We ran optB88-vdW//rev-vdW-DF2 on the bond scission of adsorbed MoO$_2$F$_2$ that gives MoO$_2$F* and F* on molybdenum (321) (remark: this method puts whole depositions too far uphill) and found that its surface reaction energy ΔE, each adsorbate in its own cell is -0.67 eV.

When the reaction [C4H9O3P]H* + HfCp(NMe2)3 → [C4H9O3P]Hf(C5H5)(NMe2)2* + HNMe2 (HfCp(NMe2)3 = (cyclopentadienyl)tris(dimethylamido)hafnium) at a full inhibitor layer of butylphosphonic acid (bound by BuPO3H2 → PC4H10O3* + ½ H2; 5.7 per nm²), less one molecule per cell, on bare Ru(0001) slab (surface cell area 1.57 nm²) is calculated with rev-vdW-DF2//r²SCAN+rVV10 (remark: not checked against measurements; a spectator ligand has slipped on or left its metal; the reference layer relaxed to a lower form; the separated products may be too high), the E(separated products) − E(separated reactants) is 1.81 eV.